DFT results

## Ga3NAs2 in I-4m2
PET-OMAD-S (machine-learned potential) results
remark: without LO-TO splitting
highest optical phonon frequency at Γ: 436 1/cm